Calculated properties

SiO2 on Si(001) (model 2), regular Si-Si bond with added 2 H (charge 0; 1.3 Å into the Si from the interface; nearest its centre are Si at 0.7 Å, Si at 1.7 Å and O at 1.9 Å) in a stack | PBEsol on HSE06 geometries (remark: atoms' shifts narrowly missed their lab check; one small model of the interface; atoms move off their sites; the named bond stays whole, and another breaks) | initial-state Si 2p binding-energy shift caused by the defect (one atom 3.2 Å from the defect's centre) 0.00 eV | initial-state Si 2p binding-energy shift caused by the defect (one atom 3.3 Å from the defect's centre) 0.04 eV | initial-state Si 2p binding-energy shift caused by the defect (one atom 3.4 Å from the defect's centre) 0.04 eV | initial-state Si 2p binding-energy shift caused by the defect (one atom 3.7 Å from the defect's centre, the lower in value of 2 sorts there) -0.12 eV | initial-state Si 2p binding-energy shift caused by the defect (one atom 3.7 Å from the defect's centre, the higher in value of 2 sorts there) 0.09 eV | initial-state O 1s binding-energy shift caused by the defect (one atom 3.7 Å from the defect's centre) 0.02 eV